compound & symmetry & method & remark & E$_{form}$ [eV per atom] \\
\hline
Li$_2$ZnSiS$_2$Te$_2$ & No. 5 & r2SCAN & - & -0.87 \\
Fe$_3$Co$_2$Pd & No. 164 & revTPSS & doubtful: it includes the strain energy of another functional's geometry & 0.03 \\
CCl$_3$F$_3$Ge & No. 12 & r2SCAN+D3(BJ)-ATM & - & -1.39 \\
LaY$_3$Ag$_2$ & No. 123 & SevenNet-l3i5 (machine-learned potential) & - & -0.22 \\
Ge4RuP4 & P1 & MACE-MPA-0+D3(BJ) (machine-learned potential) & - & -0.22 \\
Hf2NbMn3 & R-3m & SCAN & doubtful: it includes the strain energy of another functional's geometry & -0.11 \\
Mo4C3 & R-3m & RPA@r2SCAN & - & 0.03 \\
Ag$_5$Se$_2$Cl & No. 12 & HSE06 & - & -0.25 \\
Ag3Cu2NiSn2 & R3m & LDA & - & 0.08 \\
Nb$_2$Zr$_2$CN$_3$ & No. 166 & LAK & - & -1.25 \\
In$_2$B$_2$Al$_3$P$_7$ & No. 160 & PBEsol & - & -0.13 \\
palladium diselenide & No. 194 & optB88-vdW & doubtful: it includes the strain energy of another functional's geometry & -0.01 \\
La$_{12}$PdAuIn$_4$ & No. 189 & PBEsol & - & -0.43 \\
Co$_5$Te$_8$ & No. 12 & PBEsol & doubtful & -0.16 \\
Na2MnSnSe4 & I-4 & r2SCAN & - & -0.94 \\
Os$_2$As$_2$TeSe & No. 2 & r2SCAN+rVV10 & doubtful: it includes the strain energy of another functional's geometry & -0.31 \\
Bi$_3$TeS$_2$ & No. 164 & HSE06+D3(BJ) & doubtful: it includes the strain energy of another functional's geometry & -0.30 \\
Rh$_2$CoSi & No. 139 & RPA@PBEsol & doubtful: it includes the strain energy of another functional's geometry & -0.41 \\
Sn$_3$Ge$_6$Si$_5$ & No. 160 & revTPSS & doubtful: it includes the strain energy of another functional's geometry & 0.10 \\
La$_2$PBr$_2$ & No. 164 & r2SCAN+D3(BJ) & - & -2.21 \\
Cs$_2$Pb$_2$STe$_2$ & No. 12 & LDA & doubtful: it includes the strain energy of another functional's geometry & -0.68 \\
W4GaTe4Se4 & F-43m & SevenNet-0 (machine-learned potential) & - & -0.37 \\
LaCuF6 & R-3m & PBEsol & - & -2.71 \\
Ti3Cr5 & Im-3m & PET-OMat-S (machine-learned potential) & - & 0.08 \\